Computed values

We ran rev-vdW-DF2 on Sc2Zn2O5 (P-3m1) and found that its formation enthalpy is -2.6 eV per atom. When Hf2NbVN4 (P-1) (60% unlike-species pairs, P-1 ordering) is calculated with PET-MAD-S 1.6 (machine-learned potential), the formation enthalpy is -1.6 eV per atom. We ran rev-vdW-DF2 on LiAuH2S2 (Pm) and found that its formation enthalpy is -0.4 eV per atom. We ran HSE06 on Na2MnI6 (Fm-3m) (remark: doubtful: it includes the strain energy of another functional's geometry) and found that its formation enthalpy is -0.8 eV per atom. When YLu2Au3 (P4/mmm) is calculated with LAK, the formation enthalpy is -0.9 eV per atom. When V6PtAl (Pm-3) is calculated with PBEsol, the formation enthalpy is -0.3 eV per atom. When Cu2ZnZrSe4 (I-42m) is calculated with r2SCAN, the formation enthalpy is -0.8 eV per atom. When Li2TeF6 (P-31c) is calculated with r2SCAN, the formation enthalpy is -2.6 eV per atom. We ran r2SCAN on LaNiSb (P6_3/mmc) and found that its formation enthalpy is -1.0 eV per atom. We ran revTPSS on BiNbO4 (P2/c) (remark: doubtful: it includes the strain energy of another functional's geometry) and found that its formation enthalpy is -2.0 eV per atom. When PdAgZnIn (F-43m) is calculated with HSE06, the formation enthalpy is -0.4 eV per atom. When Rb2ScRuO6 (Fm-3m) is calculated with PBEsol, the formation enthalpy is -1.8 eV per atom. We ran MACE-MPA-0 (machine-learned potential) on NaLaTi2O6 (P4/mmm) and found that its formation enthalpy is -3.2 eV per atom. When CuIn3 (P3m1) is calculated with LDA (remark: doubtful: it includes the strain energy of another functional's geometry), the formation enthalpy is 0.1 eV per atom. We ran MACE-MPA-0 (machine-learned potential) on half-Heusler URhSb and found that its formation enthalpy is -0.5 eV per atom. When Sr2Zn3Cd5 (P-4m2) is calculated with PBEsol, the formation enthalpy is -0.2 eV per atom. When GdCuF6 (R-3m) is calculated with r2SCAN, the formation enthalpy is -2.9 eV per atom. When TiNi4In3 (I4/mmm) is calculated with PBEsol, the formation enthalpy is -0.3 eV per atom. We ran BEEF-vdW on Pt5RuZn4 (P4/mmm) and found that its formation enthalpy is -0.3 eV per atom. When Sr2Cu3O5 (Cmmm) is calculated with LDA (remark: doubtful: it includes the strain energy of another functional's geometry), the formation enthalpy is -1.8 eV per atom. We ran LDA on PoCl2 (Fm-3m) and found that its formation enthalpy is -0.3 eV per atom. When Ru3Te4 (R-3m) is calculated with MACE-MPA-0 (machine-learned potential) (remark: doubtful: it includes the strain energy of another functional's geometry), the formation enthalpy is 0.0 eV per atom. We ran vdW-DF3-opt2 on B4NP2As (Pmm2) and found that its formation enthalpy is 0.2 eV per atom. We ran PBEsol on Ga2B5As2Sb5 (R3m) and found that its formation enthalpy is 0.4 eV per atom. When Pd2Fe2Co3 (R3m) is calculated with SevenNet-0 (machine-learned potential), the formation enthalpy is 0.1 eV per atom. When Ti2FeIr2CuGa2 (P-4m2) is calculated with vdW-DF-cx (remark: doubtful: it includes the strain energy of another functional's geometry), the formation enthalpy is -0.5 eV per atom. When Ti3CrB4 (R-3m) is calculated with RPA@r2SCAN, the formation enthalpy is -0.3 eV per atom. When NaLiTiF6 (P312) is calculated with LDA, the formation enthalpy is -3.7 eV per atom. When monoclinic Ba2BiTaO6 is calculated with SevenNet-0 (machine-learned potential), the formation enthalpy is -2.6 eV per atom. When HfNi6Sb (P4/mmm) is calculated with r2SCAN, the formation enthalpy is -0.3 eV per atom. When NbMn2Ga (Fm-3m) (FM state) is calculated with HSE06 (remark: doubtful), the formation enthalpy is -0.1 eV per atom. We ran HSE06 on Li2HPS4 (P1) and found that its formation enthalpy is -0.7 eV per atom.